Q: What does ωB97M-V/C-PCM//B3LYP-D4 give for the aqueous oxidation of the Ge-Ge bond of GeH3-GeH3 (a cluster model of germanium) by H2O2 (3 further explicit waters, etchant at 1 mol/L, one-step oxidation) (remark: this method missed its lab check; the change with temperature is unreliable; ωB97M-V's barriers for Ge and SiGe are far above those from measured etch rates)?
A: The log10 of the pseudo-first-order Eyring rate constant per bond in s⁻¹ at 80 °C and 1 mol/L etchant is -14.2.